[DFT-r2SCAN] Al6LuGd in Fm-3m: magnetic moment per atom = 0.00 μ_B/atom
[DFT-r2SCAN] Be5MgP4 in P21/c: magnetic moment per atom = 0.00 μ_B/atom
[r2SCAN+rVV10] LiLa3NI3 in P-31m: magnetic moment per atom = 0.00 μ_B/atom
[r2SCAN+rVV10] LuSbSe3 in Pnma: magnetic moment per atom = 0.00 μ_B/atom
[DFT-r2SCAN] AlCu2OsZr2 in P-3m1: magnetic moment per atom = 0.00 μ_B/atom
[DFT-r2SCAN] SrRh2As2 in P21/c: magnetic moment per atom = 0.00 μ_B/atom
[r2SCAN+U] CoKF4 in P4/mbm: magnetic moment per atom = 0.00 μ_B/atom
[DFT-r2SCAN] YScCu2In in P42/mnm: magnetic moment per atom = 0.00 μ_B/atom
[HSEsol] CsTlSn2Te6 in P1: magnetic moment per atom = 0.00 μ_B/atom
[DFT-r2SCAN] RuReO6 in R-3: magnetic moment per atom = 0.00 μ_B/atom
[DFT-PBE] BeC4O in P3m1: magnetic moment per atom = 0.00 μ_B/atom
[DFT-HSE06] LaCN2F in Cmcm: magnetic moment per atom = 0.00 μ_B/atom
[DFT-r2SCAN] RhSc3C4 in C2/m: magnetic moment per atom = 0.00 μ_B/atom
[DFT-r2SCAN] Ni6Mn8Ge3 in Pm-3m: magnetic moment per atom = 0.00 μ_B/atom
[r2SCANh] TaBO4 in I41/a: magnetic moment per atom = 0.00 μ_B/atom
[DFT-r2SCAN] Ni2MgP2 in I4/mmm: magnetic moment per atom = 0.00 μ_B/atom
[rev-vdW-DF2] IrTeI in P3m1: magnetic moment per atom = 0.00 μ_B/atom
[r2SCAN+U] V5F17 in C2/m (remark: the magnetic order is undecided): magnetic moment per atom = 0.36 μ_B/atom
[DFT-r2SCAN] In5Zr2Mg in I4/mmm: magnetic moment per atom = 0.00 μ_B/atom
[DFT-r2SCAN] La2SrO4 in I-42d: magnetic moment per atom = 0.00 μ_B/atom
[r2SCAN+U] BaMn2UO6 in Fm-3m (remark: the magnetic order is undecided): magnetic moment per atom = 1.01 μ_B/atom
[DFT-r2SCAN] TiO2(B) in C2/m: magnetic moment per atom = 0.00 μ_B/atom
[DFT-r2SCAN] MnCo3Bi4O12 in P1: magnetic moment per atom = 0.01 μ_B/atom
[DFT-r2SCAN] selenospinel Rh2CuSe4: magnetic moment per atom = 0.00 μ_B/atom